Task: estimate the an optimally tuned hybrid (PBE-based, with a spin-orbit correction) result for orthorhombic Al1 As1 O4 (space group Cmmm, orthorhombic).
Answer: calculated difference between the minimum direct gap and the fundamental gap with the optimally tuned hybrid functional 0.00 eV

Task: estimate the an optimally tuned hybrid (PBE-based, with a spin-orbit correction) result for tetragonal Au2 Cu2 S4 Ti1 (space group P42/mcm, tetragonal).
Answer: calculated difference between the minimum direct gap and the fundamental gap with the optimally tuned hybrid functional 0.15 eV